First-principles data

Compound & Space group & Case & Method & Remark & Defect formation energy [eV] \\
\hline
RbSnBi & P6$_3$mc, No. 186 & neutral rubidium vacancy (V$_{\mathrm{Rb}}$), 24-atom simulation cell, with respect to the elemental phases & HSE06 & doubtful: it includes the strain energy of another functional's geometry & 1.61 \\
ScPS$_4$ & - & neutral sulfur vacancy (V$_{\mathrm{S}}$) (site 4 of 4) in a sheet, 36-atom simulation cell, with respect to the elemental phases & HSE06 & - & 1.53 \\
FeSeS & P213 & neutral H interstitial, 24-atom cell, from the pure elements & LAK & doubtful: it includes the strain energy of another functional's geometry & 2.26 \\
Cd7STe6 & R3m & neutral Te vacancy (site 3 of 6), 42-atom cell, from the pure elements & GGA-PBEsol & - & 2.42 \\
BaRu2BP & I4mm & neutral O interstitial, 25-atom cell, from the pure elements & N12 & doubtful: it includes the strain energy of another functional's geometry & -3.55 \\
Ta$_3$V$_7$Ge$_6$ & P-62m, No. 189 & neutral vanadium vacancy (Vac$_{\mathrm{V}}$) (8-fold site), 32-atom simulation cell, with respect to the elemental phases & HSE06 & doubtful: it includes the strain energy of another functional's geometry & 2.35 \\
Ga$_5$AlN$_2$P$_4$ & Cm, No. 8 & neutral antisite phosphorus on the gallium sublattice (P$_{\mathrm{Ga}}$) (site 5 of 5), 36-atom simulation cell, with respect to the elemental phases & GGA-PBEsol & - & 1.96 \\
Sc2NiAl8 & P4/mmm & neutral Ni interstitial, 44-atom cell, from the pure elements & LDA & doubtful: it includes the strain energy of another functional's geometry & -0.54 \\
H-type La$_2$Si$_2$O$_7$ & - & neutral lanthanum vacancy (V$_{\mathrm{La}}$) (site 2 of 4), 44-atom simulation cell, with respect to the elemental phases & HSE06 & doubtful: it includes the strain energy of another functional's geometry & 15.29 \\
AgGa6Sn & P4/mmm & neutral Ga-on-Ag antisite, 32-atom cell, from the pure elements & vdW-DF2 & doubtful: it includes the strain energy of another functional's geometry & -0.03 \\
K2NaLiTe2 & P-4m2 & neutral Li-on-Na antisite, 48-atom cell, from the pure elements & r²SCAN & - & -0.27 \\
Rb2TeO4 & I4/mmm & neutral H interstitial, 35-atom cell, from the pure elements & GGA-PBEsol & - & -0.32 \\
CaPtP & Pmc21 & neutral B interstitial, 24-atom cell, from the pure elements & r2SCAN+D3(BJ) & - & 2.35 \\
Hf2TaS2Se4 & P3m1 & neutral Ta vacancy, 36-atom cell, from the pure elements & HSE06+D3(BJ) & doubtful: it includes the strain energy of another functional's geometry & 3.44 \\
TiBi$_2$FeO$_6$ & R3, No. 146 & neutral bismuth vacancy (V$_{\mathrm{Bi}}$) (site 2 of 2), 30-atom simulation cell, with respect to the elemental phases & GGA-PBEsol & - & 0.14 \\
Ba$_2$YAg$_3$Bi$_4$ & P-4m2, No. 115 & neutral silver vacancy (V$_{\mathrm{Ag}}$) (5-fold site), 30-atom simulation cell, with respect to the elemental phases & SevenNet-0 (machine-learned potential) & doubtful: it relaxed to a cell whose proportions differ from the given one's by over 8% & -0.21 \\
La3In4Ge & I4/mcm & neutral In-on-La antisite (10-fold site), 32-atom cell, from the pure elements & PET-OMAD-S (machine-learned potential) & - & 1.54 \\
LiSrCuF$_6$ & P312, No. 149 & neutral fluorine vacancy (V$_{\mathrm{F}}$), 27-atom simulation cell, with respect to the elemental phases & SevenNet-l3i5+D3(BJ) (machine-learned potential) & - & 1.75 \\
TiPt$_3$Se$_8$ & P-3m1, No. 164 & neutral antisite titanium on the platinum sublattice (Ti$_{\mathrm{Pt}}$) (site 1 of 2), 36-atom simulation cell, with respect to the elemental phases & rMS-RPBEl & doubtful: it includes the strain energy of another functional's geometry & -1.56 \\
Ga$_4$AlAs$_5$ & Cm, No. 8 & neutral arsenic vacancy (V$_{\mathrm{As}}$) (site 3 of 5), 30-atom simulation cell, with respect to the elemental phases & GGA-PBEsol & - & 3.30 \\
SrCo$_2$Ga$_3$ & Cmcm, No. 63 & neutral strontium vacancy (V$_{\mathrm{Sr}}$), 24-atom simulation cell, with respect to the elemental phases & PET-OMat-S (machine-learned potential) & - & 1.64 \\
La$_{10}$In$_3$Sb$_3$ & P-62m, No. 189 & neutral antisite indium on the lanthanum sublattice (In$_{\mathrm{La}}$) (14-fold site), 32-atom simulation cell, with respect to the elemental phases & HSE06 & doubtful: it includes the strain energy of another functional's geometry & 0.67 \\
HfTi$_2$In & P4/mmm, No. 123 & neutral oxygen interstitial (O$_{\mathrm{i}}$), 32-atom simulation cell, with respect to the elemental phases & MACE-MPA-0 (machine-learned potential) & - & -5.58 \\
Ta$_2$WSi$_2$ & P4/mbm, No. 127 & neutral tantalum vacancy (V$_{\mathrm{Ta}}$), 30-atom simulation cell, with respect to the elemental phases & PET-OMAD-S (machine-learned potential) & - & 2.02 \\
InGa$_2$Al$_2$P$_5$ & Cm, No. 8 & neutral gallium vacancy (V$_{\mathrm{Ga}}$) (site 1 of 2), 30-atom simulation cell, with respect to the elemental phases & GGA-PBEsol & - & 4.62 \\
VTaO$_4$ & P2/c, No. 13 & neutral vanadium vacancy (Vac$_{\mathrm{V}}$), 24-atom simulation cell, with respect to the elemental phases & r²SCAN & - & 5.20 \\
ZrSi$_2$C$_3$ & Pmm2, No. 25 & neutral antisite carbon on the silicon sublattice (C$_{\mathrm{Si}}$) (site 3 of 3), 24-atom simulation cell, with respect to the elemental phases & r²SCAN & - & 5.26 \\
Ti$_2$NbZn & I4/mmm, No. 139 & neutral antisite titanium on the zinc sublattice (Ti$_{\mathrm{Zn}}$), 36-atom simulation cell, with respect to the elemental phases & r²SCAN & - & 0.92 \\
MgCd$_2$Se$_2$Te & P3m1, No. 156 & neutral antisite selenium on the tellurium sublattice (Se$_{\mathrm{Te}}$), 24-atom simulation cell, with respect to the elemental phases & GGA-PBEsol & - & -0.45 \\
CdZn$_6$Te$_7$ & R3m, No. 160 & neutral zinc vacancy (V$_{\mathrm{Zn}}$) (site 1 of 6), 42-atom simulation cell, with respect to the elemental phases & r²SCAN & - & 2.55 \\
CdHgZn2Se4 & Pmm2 & neutral Cd vacancy, 32-atom cell, from the pure elements & TM & doubtful: it includes the strain energy of another functional's geometry & 2.87 \\
SrCuGaN & P4/nmm, No. 129 & neutral strontium vacancy (V$_{\mathrm{Sr}}$), 32-atom simulation cell, with respect to the elemental phases & GGA-PBEsol & - & 4.30 \\